GGA-PBEsol run on I12K8PbSn [No. 10] finished: average nearest-neighbor distance around Pb (CN = 6) = 3.211 Å, average nearest-neighbor distance around Sn (CN = 6) = 3.172 Å
r2SCAN meta-GGA run on KBiPb [Imma] finished: average nearest-neighbor distance around Pb (CN = 6) = 3.335 Å
GGA-PBE run on Sn2PbCdZnSe5 [Cm] finished: average nearest-neighbor distance around Pb (CN = 6) = 3.100 Å, average nearest-neighbor distance around Sn (CN = 6) = 3.054 Å
GGA-PBEsol run on HgPb2S4Sn [No. 10] finished: average nearest-neighbor distance around Pb (CN = 6) = 2.928 Å, average nearest-neighbor distance around Hg (CN = 6) = 2.805 Å